compound  case  functional  remark  result
amorphous multicomponent oxide with In, Ga and Zn cations in a mole ratio of 2:3:1  Ga atom (neighbours O at 1.80, 1.83 and 1.86 Å; H at 1.65 Å; nearest metal Ga at 2.89 Å; 1.61 Å from the defect) at an O vacancy holding one H (charge -1; as H on metal; the missing O was bonded to 1 In and 2 Ga; nearest metals Ga at 1.6 Å, Ga at 2.2 Å, In at 2.5 Å, Ga at 2.7 Å and Ga at 3.5 Å)  LAK on r2SCAN geometries  such values missed their lab check; a learned potential made the glass; it may ionize in a larger cell; metals trap two of the electrons, and in HSE06 such forms are almost never as stable as charge +1  ⁷¹Ga NMR quadrupolar coupling parameter C_Q 14.3 MHz; quadrupolar asymmetry 0.44
clean silver (111) surface  ordered monolayer of the thiol C11H24S (R-SH → RS* + ½ H2, R = undecyl), 4.63 molecules/nm², 1 per cell  rev-vdW-DF2  this kind of calculation missed its lab check; without the metal adatoms that real thiolates bind; such tilts were far too large  cant angle of the chains from the surface normal 37 degrees